[r²SCAN] Rb3TlTe2O8 (space group P-3m1): mean Rb Bader volume = 27.4 Å3, mean Tl Bader volume = 26.8 Å3, mean Te Bader volume = 13.2 Å3, mean O Bader volume = 19.7 Å3
[r²SCAN] Ca5(O2)(PO4)3 (space group P63/m): mean Ca Bader volume = 11.7 Å3, mean P Bader volume = 2.8 Å3, mean O Bader volume = 14.1 Å3